crystal, space group, method, average volume per atom [A^3/atom]
tetragonal BiOTeSe2, "P4/nmm, #129", r²SCAN, 23.0
monoclinic CaMgCd4, "C2/m, #12", r²SCAN, 23.7
orthorhombic CsCdRhF6, "Imma, #74", r²SCAN, 17.6
orthorhombic CaY2Mg2, "Cmcm, #63", r²SCAN, 30.2
tetragonal Mg4VO5, "I4/m, #87", r2SCAN+U, 9.5
monoclinic La2TiVS6, "P21/c, #14", r²SCAN, 21.1
monoclinic TlAg2CrF8, "P2/m, #10", r2SCAN+U, 15.3
rhombohedral ThSc3Ru4, "R-3m, #166", r²SCAN, 17.6